DFT results

3C-SiC (F-43m) with Ga on 6.25% of the C sites (3.0×10²¹ cm⁻³), periodic array of neutral dopants, at the undoped r2SCAN lattice, no spin-orbit coupling by r²SCAN (remark: not checked against measurements; its carriers are neither clearly free nor bound; the valence band edge is ill-defined) => calculated mean energy of the Ga p level in the gap (above the valence band edge) 0.87 eV, calculated bottom of the Ga p level in the gap (above the valence band edge) 0.46 eV, calculated top of the Ga p level in the gap (above the valence band edge) 1.29 eV, Ga p gap-state occupancy 85 %, share on Ga of the Ga p level in the gap 31 %
[MoO2(C6H4NO2)(OH)(H2O)] in water, distorted octahedral, singlet, ligand bound by 1 carboxyl O and 1 ring N; ligand, in any protonation state: picolinate by B3LYP-D4/C-PCM with no outer waters => length of the bond between Mo and the carboxyl O of the ligand 2.051 angstrom, Mo-N(ring) coordination bond length 2.318 angstrom, shortest bond length from Mo to oxo 1.697 Å, longest bond length from Mo to oxo 1.710 Å, Mo–O(hydroxo) bond length 1.901 angstrom, Mo–OH2 bond length 2.400 angstrom
(101) facet of SiO2 in the α-cristobalite phase capped with 4.9 NH2 per nm², N atom (in C9H24HfN3; bonded to 2 C and Hf; accepting an H bond from N) of the adsorbed product of the step N-H* + Hf(NEtMe)4 → N-Hf(NEtMe)3* + HNEtMe, coverage 0.61 per nm² by PBEsol ΔSCF on r²SCAN+rVV10 geometries (remark: not checked against measurements; one of several forms of this termination; the surface is metastable, as it has a lower form; the product may have lower forms) => XPS chemical shift of N 1s referenced to N bonded to 2 C and one Hf in TEMAHf vapor -0.73 eV
gaseous SnCl2(NMe3), name: dichloro(trimethylamine)tin by ωB97X-D3(BJ) => ZPE 3.437 eV
gas-phase reaction Hf(CH3O)3Cp + Si(NH2)4 → Hf(CH3O)2(NH2)Cp + Si(NH2)3(OCH3), second reactant: a molecular model of an amino group; surface modeled: silicon nitride by transition-state theory with Eckart tunneling on ωB97M-V//ωB97X-D3(BJ) (remark: not checked against measurements; another of the model's groups binds in the highest saddle, which may lie too low; overstated, as the saddle lies below the reactants) => log10 per-collision reaction probability (HPL, 100 °C) -5.6, log10 per-collision reaction probability (HPL, 200 °C) -6.1, log10 per-collision reaction probability (HPL, 300 °C) -6.3, log10 per-collision reaction probability (HPL, 400 °C) -6.4
bare monoclinic HfO2(-111), surface Hf atom (bonded to 6 O, and to S of the adsorbate; 1.3 Å below the adsorbate-free surface's top heavy atom) beside reacted H2S (split into SH (on Hf) and H (on O)), coverage 0.76 per nm² by HSE06 ΔSCF on r²SCAN+rVV10 geometries (remark: its lab check passed, but had no case like this; its calibration, in a metal, may not carry over; other products may be lower; less sure for a transition metal in a compound) => Hf 4f7/2 XPS peak position on a binding-energy scale zeroed at the adsorbate-free surface's vacuum level and calibrated with one measured line 21.42 eV
the Σ61 (954)[-111] symmetric tilt grain boundary in fcc Al by PBEsol (remark: the same calculation in r2SCAN missed its lab check) => grain boundary energy 0.530 J/m2
bare Mo(110) surface, reaction HfCp(NMe2)3 → C11H22HfN3* + H* (by C-H scission; HfCp(NMe2)3 = (cyclopentadienyl)tris(dimethylamido)hafnium), 1.12 nm² cell by rev-vdW-DF2//r²SCAN+rVV10 (remark: r2SCAN+rVV10 missed its lab check on barriers; crowded by its periodic images) => energy barrier with respect to the adsorbed state 0.39 eV, transition-state level, with the zero of energy at the separated reactants -2.50 eV